Calculated properties

According to DFT (r2SCAN), layered antiperovskite Li7O2Br3 has a net moment of 0.0 μB per atom. At the DFT (r2SCAN) level, MnCo4Ge6 [I-42m, #121] (remark: the magnetic order is undecided) shows a largest atomic moment of 4.27 μB, a magnetisation of 0.37 T, a size of the spin polarisation at Fermi level of 0.00 % and a lead of parallel spins over the best other order of 3.7 meV per magnetic atom. According to r2SCAN+rVV10, Pb5Bi2S8 [Cmcm, #63] has a net moment of 0.0 μB per atom. At the r2SCAN+rVV10 level, stibnite (Sb2S3) shows a static permittivity of 68. Experiment gives it a static permittivity of 15 (stibnite, in the basal plane, 298 K, at 1 kHz). According to r2SCAN+rVV10, SrLaZnRuO6 [Pc, #7] has a net moment of 0.0 μB per atom. According to DFT (r2SCAN), the (21-31) surface of Zr5Al3N [P63/mcm] has a surface energy of 1.9 J/m². According to hybrid DFT (HSE06), NaZn2InTe4 [I-42m] has a theoretical least direct gap of 1.92 eV. At the DFT (r2SCAN) level, Mg3Ni [P42/mnm] shows a net moment of 0.0 μB per atom. At the hybrid DFT (HSE06) level, Pb6S5 [C2/m, #12] shows a theoretical band gap of 0.0 eV. According to hybrid DFT (HSE06), wurtzite MgTe [P63mc] has a theoretical least direct gap of 3.31 eV and a theoretical band gap with spin-orbit coupling of 3.03 eV. When MgTe (P63mc) is measured, the band gap is 3.49 eV (β, wurtzite, direct). At the the RPA on the bulk modulus (on r2SCAN's orbitals) level, double perovskite La2MgTiO6 shows a bulk modulus by the RPA of 158.5 GPa. According to hybrid DFT (HSE06), Rb6O2Te [Fm-3m, #225] has a theoretical band gap of 0.6 eV.